Computed values

Compound & Space group & Case & Method & Result \\
\hline
MnPd₂ & No. 71 & compare: structure & PBEsol & GGA-PBEsol atomic volume 14.15 Å^3/atom; formation energy calculated with the PBEsol functional -0.163 eV/atom; PBEsol max. site moment 3.64 μ_B \\
As₂Ge₂Hf₂Zn & No. 115 & compare: mixture & PBEsol & GGA-PBEsol atomic volume 18.19 Å^3/atom; formation energy calculated with the PBEsol functional -0.591 eV/atom \\
CHf₄N₃ & No. 166 & compare: mixture & PBEsol & GGA-PBEsol atomic volume 11.63 Å^3/atom; formation energy calculated with the PBEsol functional -1.686 eV/atom \\
Cu2Ta4O11 & C2/c & compare: mixture & PBEsol & GGA-PBEsol atomic volume 12.22 Å^3/atom; formation energy calculated with the PBEsol functional -2.416 eV/atom \\